First-principles data

underdense amorphous InGaZnO4 of density 5.53 g/cm³, O atom (neighbours Ga at 1.85 Å (which has 4 O), Ga at 1.89 Å (4 O), Zn at 2.03 Å (4 O); 2.53 Å from the defect) at an O vacancy (charge +2; the missing O was bonded to 1 In, 1 Ga and 1 Zn; nearest metals Zn at 2.4 Å, In at 2.5 Å, Ga at 2.7 Å, Zn at 3.0 Å and In at 3.2 Å) by HSE06 on r2SCAN geometries (remark: such values missed their lab check; a learned potential made the glass) -> quadrupole coupling C_Q of ¹⁷O 4.94 MHz, field-gradient asymmetry η 0.18
amorphous mixed oxide of indium, gallium and zinc in the atomic proportions 2:1:1, O atom (bonded to 1 In and 2 Ga; 3.33 Å from the defect) at an O vacancy (charge +2; the missing O was bonded to 2 In and 1 Zn; nearest metals In at 2.5 Å, In at 2.5 Å, Zn at 2.6 Å, Ga at 2.7 Å and Ga at 3.4 Å) by LAK on r2SCAN geometries (remark: such values missed their lab check; a learned potential made the glass) -> quadrupole coupling C_Q of ¹⁷O 5.40 MHz
non-crystalline Ga-Zn oxide of metal composition Ga:Zn = 5:1, O atom (bonded to 2 Ga and 1 Zn; to 2 Ga and 2 Zn without the defect; 2.38 Å from the defect) at interstitial H (charge +1; as a hydroxyl; nearest metals Ga at 2.5 Å, Ga at 2.5 Å, Zn at 2.5 Å, Zn at 2.5 Å and Ga at 2.6 Å) by LAK on r2SCAN geometries (remark: such values missed their lab check; a learned potential made the glass; includes a lasting rearrangement of the glass; the sign means little, as η is near 1) -> quadrupole coupling C_Q of ¹⁷O 3.91 MHz
non-crystalline In-Ga oxide of metal composition In:Ga = 1:1, O atom (bonded to 3 In and 1 Ga at 1.86 to 2.31 Å), quenched sample no. 3, free of defects by DFT-r2SCAN (remark: such values missed their lab check; a learned potential made the glass) -> quadrupole coupling C_Q of ¹⁷O -1.98 MHz, field-gradient asymmetry η 0.71
amorphous Ga2O3, O atom (bonded to 3 Ga at 1.87 to 1.98 Å), defect-free, quenched sample 3 by LAK on r2SCAN geometries (remark: such values missed their lab check; a learned potential made the glass) -> quadrupole coupling C_Q of ¹⁷O 4.62 MHz
amorphous In-Ga-Zn oxide (In:Ga:Zn = 4:1:1), O atom (bonded to 3 In and 1 Zn; 3.20 Å from the defect) at interstitial H (charge -1; as a hydroxyl; nearest metals In at 2.4 Å, In at 2.4 Å, In at 2.5 Å, In at 2.9 Å and Ga at 3.0 Å) by DFT-r2SCAN (remark: such values missed their lab check; a learned potential made the glass; metals trap two of the electrons, and in HSE06 such forms are almost never as stable as charge +1; includes a lasting rearrangement of the glass) -> quadrupole coupling C_Q of ¹⁷O 2.16 MHz, field-gradient asymmetry η 0.40
non-crystalline In-Ga oxide of metal composition In:Ga = 1:5, O atom (bonded to 1 In and 2 Ga at 1.84 to 2.39 Å), quenched sample no. 2, free of defects by r2SCAN with semicore states (remark: such values missed their lab check; a learned potential made the glass) -> quadrupole coupling C_Q of ¹⁷O 5.73 MHz
amorphous mixed oxide of indium, gallium and zinc in the atomic proportions 2:1:2, O atom (bonded to 2 In, 1 Ga and 1 Zn at 1.87 to 2.26 Å), quenched sample no. 3, free of defects by DFT-r2SCAN (remark: such values missed their lab check; a learned potential made the glass) -> quadrupole coupling C_Q of ¹⁷O 2.98 MHz, field-gradient asymmetry η 0.85
amorphous mixed oxide of indium, gallium and zinc in the atomic proportions 1:4:1, O atom (bonded to 3 Ga; 2.50 Å from the defect) at an O vacancy holding one H (charge -1; as H on metal; the missing O was bonded to 1 In and 2 Ga; nearest metals Ga at 1.7 Å, In at 1.8 Å, Ga at 2.3 Å, Ga at 3.2 Å and Ga at 3.3 Å) by HSE06 on r2SCAN geometries (remark: such values missed their lab check; a learned potential made the glass; metals trap two of the electrons, and in HSE06 such forms are almost never as stable as charge +1) -> quadrupole coupling C_Q of ¹⁷O 6.07 MHz
amorphous mixed oxide of indium, gallium and zinc in the atomic proportions 3:1:2, O atom (bonded to 3 In and 1 Zn; 3.29 Å from the defect) at interstitial H (charge +1; as a hydroxyl; nearest metals Zn at 2.4 Å, In at 2.7 Å, In at 2.7 Å, In at 2.7 Å and Ga at 3.4 Å) by DFT-r2SCAN (remark: such values missed their lab check; a learned potential made the glass) -> quadrupole coupling C_Q of ¹⁷O 3.55 MHz, field-gradient asymmetry η 0.42
amorphous In-Ga-Zn oxide (In:Ga:Zn = 2:2:1), O atom (of a hydroxyl; neighbours Zn at 2.02 Å (which has 4 O), Ga at 2.03 Å (5 O), In at 2.30 Å (6 O); H at 0.971 Å; 0.97 Å from the defect) at interstitial H (charge +1; as a hydroxyl; nearest metals Ga at 2.4 Å, In at 2.5 Å, Ga at 2.5 Å, Zn at 2.6 Å and Ga at 2.9 Å) by LAK on r2SCAN geometries (remark: such values missed their lab check; a learned potential made the glass) -> quadrupole coupling C_Q of ¹⁷O -5.99 MHz, field-gradient asymmetry η 0.44
amorphous mixed oxide of indium, gallium and zinc in the atomic proportions 5:1:6, O atom (bonded to 3 In and 1 Zn at 1.99 to 2.26 Å), quenched sample no. 2, free of defects by LAK on r2SCAN geometries (remark: such values missed their lab check; a learned potential made the glass) -> quadrupole coupling C_Q of ¹⁷O 3.08 MHz
non-crystalline In-Zn oxide of metal composition In:Zn = 5:1, O atom (bonded to 2 In and 1 Zn; to 3 In and 1 Zn without the defect; 2.62 Å from the defect) at an O vacancy (charge 0; the missing O was bonded to 4 In; nearest metals In at 2.1 Å, In at 2.2 Å, In at 2.6 Å, In at 2.7 Å and Zn at 3.3 Å) by HSE06 on r2SCAN geometries (remark: such values missed their lab check; a learned potential made the glass; the structure isn't a minimum in HSE06) -> quadrupole coupling C_Q of ¹⁷O 3.72 MHz
non-crystalline In-Ga oxide of metal composition In:Ga = 3:1, O atom (bonded to 3 In and 1 Ga at 1.85 to 2.22 Å), quenched sample no. 3, free of defects by HSE06 on r2SCAN geometries (remark: such values missed their lab check; a learned potential made the glass) -> quadrupole coupling C_Q of ¹⁷O 1.93 MHz
amorphous mixed oxide of indium, gallium and zinc in the atomic proportions 2:1:3, O atom (bonded to 1 Ga and 3 Zn; to 1 In, 1 Ga and 2 Zn without the defect; 1.94 Å from the defect) at an O vacancy holding two H (charge +2; as one H on metal and a hydroxyl; the missing O was bonded to 1 In and 3 Zn; nearest metals Zn at 1.7 Å, Zn at 2.2 Å, Zn at 2.2 Å, In at 2.5 Å and Zn at 3.0 Å) by HSE06 on r2SCAN geometries (remark: such values missed their lab check; a learned potential made the glass) -> quadrupole coupling C_Q of ¹⁷O 2.18 MHz
amorphous mixed oxide of indium, gallium and zinc in the atomic proportions 1:3:2, O atom (bonded to 1 In and 2 Ga; 3.23 Å from the defect) at interstitial H (charge +1; as a hydroxyl; nearest metals Ga at 2.4 Å, Ga at 2.5 Å, Ga at 2.5 Å, Ga at 2.7 Å and In at 3.2 Å) by HSE06 on r2SCAN geometries (remark: such values missed their lab check; a learned potential made the glass) -> quadrupole coupling C_Q of ¹⁷O 5.98 MHz